Compound, Space group, Functional, Bulk modulus K [GPa]
ZrNbZn6, P4/mmm, PET-OMat-S (machine-learned potential), 101
ordered In0.75Ga0.25Sb, R3m, DFT-PBEsol, 44
zinc tin trioxide (ZnSnO3), Amm2, PBE0+SOC, 88
AsGa3N3Sb, Cm, DFT-PBEsol, 115
intermetallic Cr2WNi9, P-3m1, DFT-PBEsol, 234
BaPdBi2, Cmcm, DFT-PBEsol, 55
W2Mn3CoGa2, I4mm, DFT-PBEsol, 249
zirconium scandium carbide (Zr4Sc2C3), C2/m, HISS, 119
C4MoSi2V, P3m1, DFT-HSE06, 236
AsGa4PSb2, Amm2, DFT-PBEsol, 61
molybdenum aluminum germanide (Mo6AlGe), Pm-3, DFT-r2SCAN, 246
magnesium indium telluride (MgIn2Te4), P-42m, PET-MAD-S 1.6 (machine-learned potential), 27
intermetallic ZrPtNi4, F-43m, DFT-HSE06, 216
intermetallic NiAu4Ag, P4/mmm, EAM (force field), 145
barium strontium platinum arsenide (BaSrPt2As2), P-3m1, DFT-HSE06, 77
BaMgAg2Ga, Imm2, DFT-PBEsol, 47
BrCdCl5IrRb, P1, DFT-PBEsol, 17
ordered Hg0.75Zn0.25Te, I-42m, Stillinger-Weber (force field), 45
lithium copper rhodium sulfide (LiCu2Rh3S6), R-3, DFT-PBEsol, 117
intermetallic LaCo2Ga2, I4/mmm, DFT-PBEsol, 107
intermetallic Gd3CoSn, Pm-3m, DFT-r2SCAN, 57
zinc thallium selenide (ZnTl2Se4), I-4, PET-OMAD-S (machine-learned potential), 30
Co2Cu2In2TiZr, P-4m2, DFT-PBEsol, 154
YSc4AlN6, Pmmm, DFT-PBEsol, 206